Computed values

orthorhombic silver indium sulfide (No. 31) / r²SCAN+rVV10 / average QTAIM atomic volume of Ag: 22.3 Å³ / average QTAIM atomic volume of In: 19.7 Å³ / average QTAIM atomic volume of S: 28.1 Å³
SrCdZnO3 (P21/m) / DFT (r2SCAN) / average QTAIM atomic volume of Sr: 15.7 Å³ / average QTAIM atomic volume of Cd: 14.6 Å³ / average QTAIM atomic volume of Zn: 10.4 Å³ / average QTAIM atomic volume of O: 13.4 Å³
trigonal zinc oxide (No. 156) / DFT (r2SCAN) / average QTAIM atomic volume of Zn: 10.5 Å³ / average QTAIM atomic volume of O: 13.1 Å³
monoclinic Tb4OsCl4 (No. 15) / r²SCAN+rVV10 / average QTAIM atomic volume of Tb: 18.6 Å³ / average QTAIM atomic volume of Os: 33.3 Å³ / average QTAIM atomic volume of Cl: 29.4 Å³
SrSnF4 (P4/mmm) / DFT (r2SCAN) / average QTAIM atomic volume of Sr: 16.4 Å³ / average QTAIM atomic volume of Sn: 19.2 Å³ / average QTAIM atomic volume of F: 15.3 Å³
rhombohedral MgSn2 (No. 166) / DFT (r2SCAN) / average QTAIM atomic volume of Mg: 7.7 Å³ / average QTAIM atomic volume of Sn: 37.6 Å³
trigonal Tl3Ca2HgF9 (No. 164) / DFT (r2SCAN) / average QTAIM atomic volume of Tl: 29.8 Å³ / average QTAIM atomic volume of Ca: 11.1 Å³ / average QTAIM atomic volume of Hg: 17.1 Å³ / average QTAIM atomic volume of F: 15.5 Å³
orthorhombic CsAcHgTe3 (No. 63) / r²SCAN+rVV10 / average QTAIM atomic volume of Cs: 39.9 Å³ / average QTAIM atomic volume of Hg: 28.3 Å³ / average QTAIM atomic volume of Ac: 26.9 Å³ / average QTAIM atomic volume of Te: 49.7 Å³
InAlSe3 (P61) / r²SCAN+rVV10 / average QTAIM atomic volume of In: 19.1 Å³ / average QTAIM atomic volume of Al: 6.2 Å³ / average QTAIM atomic volume of Se: 35.8 Å³
monoclinic Sr2ScNbO6 (No. 12) / DFT (r2SCAN) / average QTAIM atomic volume of Sr: 16.2 Å³ / average QTAIM atomic volume of Sc: 8.1 Å³ / average QTAIM atomic volume of Nb: 8.7 Å³ / average QTAIM atomic volume of O: 13.6 Å³
Ca2LaCBi (P4/mmm) / r²SCAN+rVV10 / average QTAIM atomic volume of Ca: 15.0 Å³ / average QTAIM atomic volume of La: 24.6 Å³ / average QTAIM atomic volume of C: 22.3 Å³ / average QTAIM atomic volume of Bi: 53.5 Å³
orthorhombic LaNi6Ga6 (No. 71) / DFT (r2SCAN) / average QTAIM atomic volume of La: 19.0 Å³ / average QTAIM atomic volume of Ni: 12.8 Å³ / average QTAIM atomic volume of Ga: 14.1 Å³
hexagonal Ni3Cu3Zn (No. 176) / DFT (r2SCAN) / average QTAIM atomic volume of Ni: 11.2 Å³ / average QTAIM atomic volume of Cu: 11.3 Å³ / average QTAIM atomic volume of Zn: 11.0 Å³
tetragonal RhIr5 (No. 123) / DFT (r2SCAN) / average QTAIM atomic volume of Rh: 13.2 Å³ / average QTAIM atomic volume of Ir: 14.3 Å³
tetragonal MnNi15Al4 (No. 123) / DFT (r2SCAN) / average QTAIM atomic volume of Mn: 10.0 Å³ / average QTAIM atomic volume of Ni: 12.7 Å³ / average QTAIM atomic volume of Al: 5.0 Å³
tetragonal Ba3Fe2O7 (No. 139) / r²SCAN+U / average QTAIM atomic volume of Ba: 21.8 Å³ / average QTAIM atomic volume of Fe: 7.1 Å³ / average QTAIM atomic volume of O: 12.5 Å³
tetragonal Fe3RhPt2 (No. 123) / DFT (r2SCAN) / average QTAIM atomic volume of Fe: 10.0 Å³ / average QTAIM atomic volume of Rh: 16.0 Å³ / average QTAIM atomic volume of Pt: 17.9 Å³
hexagonal Y6CuSb2 (No. 189) / r²SCAN+rVV10 / average QTAIM atomic volume of Y: 20.8 Å³ / average QTAIM atomic volume of Cu: 35.0 Å³ / average QTAIM atomic volume of Sb: 42.4 Å³
orthorhombic Dy3Pt2Ga9 (No. 71) / DFT (r2SCAN) / average QTAIM atomic volume of Dy: 16.9 Å³ / average QTAIM atomic volume of Pt: 23.1 Å³ / average QTAIM atomic volume of Ga: 17.5 Å³
tetragonal Fr2V3O8 (No. 100) / r²SCAN+U / average QTAIM atomic volume of Fr: 40.7 Å³ / average QTAIM atomic volume of V: 8.0 Å³ / average QTAIM atomic volume of O: 17.9 Å³
hexagonal Rb6CaTe4 (No. 186) / r²SCAN+rVV10 / average QTAIM atomic volume of Rb: 32.2 Å³ / average QTAIM atomic volume of Ca: 16.2 Å³ / average QTAIM atomic volume of Te: 66.7 Å³
triclinic Yb2Cu3(TeO3)4Cl4 (No. 2) / r²SCAN+U+rVV10 / average QTAIM atomic volume of Yb: 12.0 Å³ / average QTAIM atomic volume of Cu: 10.2 Å³ / average QTAIM atomic volume of Te: 18.2 Å³ / average QTAIM atomic volume of Cl: 26.0 Å³ / average QTAIM atomic volume of O: 13.1 Å³
cubic iron distannide (No. 225) / DFT (r2SCAN) / average QTAIM atomic volume of Fe: 15.1 Å³ / average QTAIM atomic volume of Sn: 25.1 Å³
orthorhombic La4In3Ge (No. 25) / DFT (r2SCAN) / average QTAIM atomic volume of La: 27.6 Å³ / average QTAIM atomic volume of In: 36.2 Å³ / average QTAIM atomic volume of Ge: 33.9 Å³